With DFT (PBEsol), we obtain for KC2N2Br (C2/m) a bulk modulus B_0 of 10 GPa. With hybrid DFT (HSE06), we obtain for Cd_Sc (site 2 of 2) in scandium indium gallium nitride ScInGaN3 (P3m1) (1 out of 6) (remark: doubtful: it includes the strain energy of another functional's geometry) an energy of substitution of 6.6 eV. With hybrid DFT (HSE06), we obtain for a neutral P vacancy (next to 2 Nb, 3 Ta and 1 W) in Ta4NbWP6 (Imm2) (36-atom cell) a density of states N(E) averaged over approximately E_F ± 0.4 eV of 0.255 states/eV per atom. With HSE06+D3(BJ), we obtain for As_Te (site 2 of 2) in Pt2S2SeTe (P3m1) (1 out of 6) (remark: doubtful: it relaxed to a cell whose proportions differ from the given one's by over 8%) a density of states N(E) averaged over approximately E_F ± 0.4 eV of 0.104 states/eV per atom. With hybrid DFT (HSE06), we obtain for Co2PtNi2 (C2/m) a calculated energy gap of 0.0 eV. Calculations on the (111) surface of MgPt3 intermetallic (Pm-3m) (d_slab = 4.5 Å) with hybrid DFT (HSE06) (remark: doubtful) yield a density of states N(E) averaged over approximately E_F ± 0.2 eV of 0.621 states/eV per atom. With DFT (PBEsol), we obtain for the (001) surface of neodymium phosphide (Fm-3m) (d_slab = 5.8 Å) an E_surf of 0.8 J/m^2. Calculations on MoBr2Cl2 (C2/m) with optB86b-vdW yield a calculated energy gap of 0.0 eV. Calculations on YRuSi (P4/nmm) with vdW-DF-cx yield a density of states N(E) averaged over approximately E_F ± 0.4 eV of 0.647 states/eV per atom. With sX-LDA, we obtain for the (010) surface of InAlPAs (Cm) (d_slab = 6.1 Å) an electron affinity (EA) of 4.9 eV. With optB88-vdW, we obtain for the (110) surface of Rb2SiF6 (Fm-3m) (5.9 Å film) a valence band maximum below the vacuum level of 8.1 eV. With SevenNet-l3i5 (machine-learned potential), we obtain for the lanthanum copper fluoride LaCu2F6 (C2/m) a volume per atom of 15 Å³/atom.